Simulation summary

A Cl atom (in Cl3Hf; bonded to Hf, and to Hf of the surface; one of 2 alike) of reacted HfCl4 (split into Cl3Hf (on Hf and O) and Cl (on Hf)) on hydroxylated monoclinic HfO2(-111) surface (2.3 terminal OH/nm², 2.3 bridging OH/nm²) (surface concentration Γ = 0.76 nm⁻²) was studied in PBEsol ΔSCF on r²SCAN+rVV10 geometries (remark: its lab check passed, but had no case like this; other products may be lower), where its Cl 2p3/2 BE (vs. E_vac of the adsorbate-free surface, one-point calibration to experiment) equals 203.84 eV.